Compound & Case & Functional & Remark & Result \\
\hline
Ga-Lu co-doped wurtzite AlN with 16.7% Ga and 16.7% Lu on the cation sites & σ = 0, monodomain, single SQS configuration, Al32Ga8Lu8N48 & DFT-PBEsol & not checked against measurements & piezoelectric coefficient e33 1.73 C/m²; piezoelectric coefficient e31 -0.63 C/m²; piezoelectric coefficient e15 -0.33 C/m²; piezoelectric modulus e31,f of a laterally clamped film -1.37 C/m² \\
low-density a-InGaZnO4 model with ρ = 5.24 g·cm⁻³ & Ga atom (bonded to 4 O at 1.81 to 1.87 Å), pristine structure from quench run 8 & r²SCAN with semicore states & such values missed their lab check; a learned potential made the glass & ⁷¹Ga C_Q 17.7 MHz \\